Simulation summary

With r2SCAN+rVV10 shifted to the HSE06 gap, we obtain for elpasolite Cs2KGdCl6 a threshold energy for direct absorption of 10 per micrometer of 7.64 eV, an α_direct at λ = 589 nm of 0.00 per μm and an ideal solar cell efficiency η (thickness L = 0.5 μm, direct absorption) of 0.0 %.
With r2SCAN shifted to the HSE06 gap, we obtain for cubic Cs2TlAsF6 in Fm-3m, no. 225 a threshold energy for direct absorption of 10 per micrometer of 4.16 eV, an α_direct at λ = 589 nm of 0.00 per μm and an ideal solar cell efficiency η (thickness L = 0.5 μm, direct absorption) of 1.3 %.